With PBEsol+SOC, we obtain for S3 Se1 V1 W1 (P3m1, trigonal) (+1.5% biaxial strain parallel to (0001), zero out-of-plane strain) a density of states within about 0.2 eV of the Fermi energy of 0.369 states/eV per atom, a largest local magnetic moment (spin contribution) of 0.702 μB and a largest magnitude of the atomic orbital moment μL of 0.007 μB.
With LDA (VWN), we obtain for Nb5Mo (Cmmm) a density of states within about 0.2 eV of the Fermi energy of 1.275 states/eV per atom.
With PBEsol, we obtain for LaRh2Zn4 (I4/mmm) (on the lattice of LaRh2Cu4) a density of states within about 0.2 eV of the Fermi energy of 0.569 states/eV per atom.
Calculations on Rh1 Y2 (R-3m, rhombohedral) (at the lattice parameters of La2Rh) with PBEsol yield a density of states within about 0.2 eV of the Fermi energy of 0.872 states/eV per atom and an average Fermi velocity of 3.358 10⁵ m/s.
Calculations on ordered PtS1.5Te0.5 (P3m1, trigonal) (+3% biaxial strain parallel to (0001), zero out-of-plane strain) with LDA+SOC yield a density of states within about 0.2 eV of the Fermi energy of 0.209 states/eV per atom.
With PBEsol, we obtain for Ca2 Ni1 Pd1 (Fm-3m, cubic) a density of states within about 0.2 eV of the Fermi energy of 0.424 states/eV per atom, an average Fermi velocity of 4.192 10⁵ m/s, a G_Hill of 20.81 GPa, an aggregate Young's modulus Y (VRH) of 55.92 GPa, a stiffness matrix element C11 of 75.67 GPa and a stiffness matrix element C12 of 51.35 GPa.
With SCAN+rVV10, we obtain for Ni4 Pt1 Ti1 (F-43m, cubic) a density of states within about 0.2 eV of the Fermi energy of 0.882 states/eV per atom.
Calculations on Ag1 Co2 Si2 (P4/mbm, tetragonal) (at the lattice parameters of Co2CuSi2) with PBEsol yield a density of states within about 0.2 eV of the Fermi energy of 0.287 states/eV per atom.
With HISS, we obtain for Cu2 La1 Mg1 (Fm-3m, cubic) a density of states within about 0.2 eV of the Fermi energy of 0.778 states/eV per atom and an average Fermi velocity of 4.764 10⁵ m/s.
With r2SCAN-L, we obtain for In1 La6 Sn3 (Pmm2, orthorhombic) (remark: doubtful) a density of states within about 0.2 eV of the Fermi energy of 1.091 states/eV per atom.
Calculations on In1 Rh2 Y3 (P4/mmm, tetragonal) with r2SCAN+SOC yield a density of states within about 0.2 eV of the Fermi energy of 0.445 states/eV per atom.
Calculations on Ir1 Nb2 Pt5 (I4/mmm, tetragonal) (-2% strain applied along the [100] axis) with BEEF-vdW yield a density of states within about 0.2 eV of the Fermi energy of 1.003 states/eV per atom, a strain energy per atom of 6.488 meV per atom and a σ_uniaxial (tensile > 0) of -6.752 GPa.
Calculations on Al5 Ni1 Pd4 (P4/mmm, tetragonal) with PBEsol yield a density of states within about 0.2 eV of the Fermi energy of 0.332 states/eV per atom, a G_Hill of 57.43 GPa, an aggregate Young's modulus Y (VRH) of 155.0 GPa, a stiffness matrix element C11 of 206.4 GPa, a stiffness matrix element C12 of 150.9 GPa and a stiffness matrix element C13 of 155.1 GPa.
Calculations on Sc4SbTe4 (C2/m) with r2SCAN+D3(BJ)-ATM yield a density of states within about 0.2 eV of the Fermi energy of 0.336 states/eV per atom.
Calculations on Heusler FeCo2Ga with optB86b-vdW yield a density of states within about 0.2 eV of the Fermi energy of 0.292 states/eV per atom, an average Fermi velocity of 5.804 10⁵ m/s, a spin polarization near the Fermi level of 49.85 % and a largest local magnetic moment (spin contribution) of 2.726 μB.
Calculations on Al1 Cu4 Ti1 (F-43m, cubic) with MS2 yield a density of states within about 0.2 eV of the Fermi energy of 0.816 states/eV per atom.
Calculations on Ge2 Hg2 Sr1 (I4/mmm, tetragonal) with LAK yield a density of states within about 0.2 eV of the Fermi energy of 0.345 states/eV per atom.
Calculations on Au1 V4 (I4/m, tetragonal) with optB86b-vdW yield a density of states within about 0.2 eV of the Fermi energy of 1.131 states/eV per atom.
Calculations on HfNbSiN (R3m) with GAM (remark: doubtful: it relaxed to a cell whose proportions differ from the given one's by over 8%) yield a density of states within about 0.2 eV of the Fermi energy of 0.793 states/eV per atom and an average Fermi velocity of 3.991 10⁵ m/s.
Calculations on molybdenum mononitride (P63/mmc, hexagonal) (+2.4% biaxial strain parallel to (11-20), zero out-of-plane strain) with r2SCAN+SOC yield a density of states within about 0.2 eV of the Fermi energy of 0.379 states/eV per atom, a strain energy per atom of 31.23 meV per atom and a mean in-plane normal stress in the tension-positive convention of 19.66 GPa.
Calculations on Pt2 Si2 Zn1 (C2/m, monoclinic) with PBEsol yield a density of states within about 0.2 eV of the Fermi energy of 0.283 states/eV per atom, a G_Hill of 60.74 GPa, an aggregate Young's modulus Y (VRH) of 161.9 GPa, a Poisson's ratio (Hill) of 0.333, a polycrystalline longitudinal sound velocity of 4.760 km/s and a transverse elastic wave velocity in the polycrystal of 2.382 km/s.
With LAK, we obtain for Cu5 W1 (R32, rhombohedral) (at the lattice parameters of WPt5) (remark: doubtful: the cells may be in different spin or electronic states, so their differences needn't come from the stated change) a density of states within about 0.2 eV of the Fermi energy of 0.525 states/eV per atom.
With HISS, we obtain for Ta2VB4 (Immm) a density of states within about 0.2 eV of the Fermi energy of 0.253 states/eV per atom.
Calculations on TaRu2Ti (Fm-3m) with revTPSS yield a density of states within about 0.2 eV of the Fermi energy of 0.921 states/eV per atom and an average Fermi velocity of 3.342 10⁵ m/s.
With optB88-vdW, we obtain for Ag3 Sb1 (Pmmn, orthorhombic) a density of states within about 0.2 eV of the Fermi energy of 0.223 states/eV per atom.
With PBEsol, we obtain for Cu2 Mn1 O1 Se3 Sn1 (Cm, monoclinic) a density of states within about 0.2 eV of the Fermi energy of 0.212 states/eV per atom, a spin polarization near the Fermi level of 39.74 %, a G_Hill of 17.94 GPa, an aggregate Young's modulus Y (VRH) of 49.70 GPa, a largest local magnetic moment (spin contribution) of 3.750 μB and a Poisson's ratio (Hill) of 0.385.
With optPBE-vdW, we obtain for C3 Ta2 V2 (R3m, rhombohedral) a density of states within about 0.2 eV of the Fermi energy of 0.534 states/eV per atom.
With r2SCAN+D3(BJ), we obtain for vanadium diselenide (P63mc, hexagonal) a density of states within about 0.2 eV of the Fermi energy of 0.510 states/eV per atom, a spin polarization near the Fermi level of 84.37 % and a largest local magnetic moment (spin contribution) of 1.298 μB.
With HISS, we obtain for Fe2 Ge1 Si1 Y1 (I4mm, tetragonal) (remark: doubtful: it relaxed to a cell whose proportions differ from the given one's by over 8%) a density of states within about 0.2 eV of the Fermi energy of 0.231 states/eV per atom, a spin polarization near the Fermi level of -30.91 % and a largest local magnetic moment (spin contribution) of 3.075 μB.
With LDA, we obtain for Mo1 Sn2 (I4/mcm, tetragonal) a density of states within about 0.2 eV of the Fermi energy of 0.478 states/eV per atom.
With LDA, we obtain for Sc4Bi2AsTe (Cmmm) a density of states within about 0.2 eV of the Fermi energy of 0.404 states/eV per atom.
Calculations on Heusler TiCu2Al (+2% biaxial strain parallel to (110), zero out-of-plane strain) with r2SCAN yield a density of states within about 0.2 eV of the Fermi energy of 0.416 states/eV per atom, an average Fermi velocity of 5.143 10⁵ m/s, a strain energy per atom of 11.22 meV per atom and a mean in-plane normal stress in the tension-positive convention of 6.401 GPa.